Simulation summary

| compound | symmetry | functional | energy of formation [eV/atom] |
|---|---|---|---|
| ordered MgLaLiSi$_{1.5}$Ge$_{0.5}$ | C2 | DFT (r2SCAN) | -0.56 |
| Mo$_2$Ti$_2$CN | Imm2 | r2SCAN+SOC | -0.66 |